Computed values

DFT (r2SCAN) predicts that Cd4SnS2Te3 in I4mm, tetragonal (fixed SnGe4S2Te3 cell) has a ⟨dNN⟩ of 2.771 Å and a mean first-shell distance ⟨R⟩ for the Cd site of 2.990 Å.